gaseous GeH3(NHtBu), name: (tert-butylamino)germane | G0W0@ωB97X-D3(BJ)//ωB97X-D3(BJ) (remark: not checked against measurements) | electron binding energy of occupied level 15, numbered downward from the highest with degenerate levels taken together 22.4 eV | electron binding energy of occupied level 16, numbered downward from the highest with degenerate levels taken together 24.2 eV | electron binding energy of occupied level 17, numbered downward from the highest with degenerate levels taken together 27.4 eV